Simulation summary

MgAl$_{2}$ (I4$_{1}$/amd, no. 141) by r²SCAN => Drude plasma frequency 8.71 eV, r.m.s. Fermi speed 11.6 ×10⁵ m/s, ρ$_{0}$ × λ 7.87 ×10⁻¹⁶ Ω m², plasma frequency along the direction where it is lowest 8.25 eV, maximum plasma energy ħω_p 8.94 eV, electrical resistivity times electron mean free path (ρ·λ) for transport along the best axis 7.50 ×10⁻¹⁶ Ω m²
C20H28CoNa2O26 (P-1) by r2SCAN+U+rVV10 => E$_{VBM}$ − E$_{VBM}$(opposite spin) 0.58 eV, spin splitting between the conduction band edges 0.00 eV
Cu$_{2}$Mo(NH$_{3}$)$_{4}$(CN)$_{8}$ (Fdd2, no. 43) by r2SCAN+rVV10 => a-axis hole effective mass 8.5 m0, hole effective mass along the b axis 8.5 m0, c-axis hole effective mass 14 m0
RhIrGaAl (P4mm, no. 99) by r²SCAN => volume per atom 13.5 Å³/atom
ordered LaNi$_{2}$Sb$_{1.5}$P$_{0.5}$ (P$\bar{4}$m2, no. 115) by r²SCAN => R(450 nm) 42 %, R(550 nm) 48 %, R(633 nm) 49 %, R(650 nm) 48 %
Y$_{3}$IrAl$_{3}$Si$_{2}$ (P$\bar{6}$2m, no. 189) by r²SCAN => density of electronic states at ε$_{F}$ 0.24 per eV per atom
Cu2MgI4 (P-42m) by r2SCAN+rVV10 shifted to the HSE06 gap => direct optical absorption onset E$_{onset}$ at 1 μm⁻¹ 3.42 eV, calculated absorption onset energy minus bandgap 0.05 eV, direct optical absorption onset E$_{onset}$ at 10 μm⁻¹ 4.33 eV, direct absorption coefficient at 589 nm 0.00 per μm, theoretical maximum power conversion efficiency of a 0.5 μm thick solar cell from direct absorption 1.6 %
Na2PdCl4 (P4/ncc) by r²SCAN => E$_{f}$ -1.49 eV/atom
KSc(C$_{2}$O$_{4}$)$_{2}$·2H$_{2}$O (P6$_{2}$22, no. 180) by HSE => calculated bandgap energy 5.14 eV
Sr$_{3}$Ag$_{4}$In$_{4}$ (Immm, no. 71) by r²SCAN => Sr-4d N(E$_{F}$) per eV per Sr atom 0.63, Ag-4d N(E$_{F}$) per eV per Ag atom 0.057, In-5s N(E$_{F}$) per eV per In atom 0.055, In-5p N(E$_{F}$) per eV per In atom 0.84
C$_{8}$H$_{18}$O$_{4}$S$_{4}$ (C2/c, no. 15) by r2SCAN+rVV10 => mean Bader atomic volume of carbon 9.0 Å3, mean Bader atomic volume of hydrogen 6.5 Å3, mean Bader atomic volume of oxygen 18.3 Å3, mean Bader atomic volume of sulfur 16.5 Å3
Sc6OsTe2 (P-62m), 189Os Mössbauer spectrum by r²SCAN => osmium isomer shift δ$_{IS}$ (rel. to Ir-189 source) -2.26 mm/s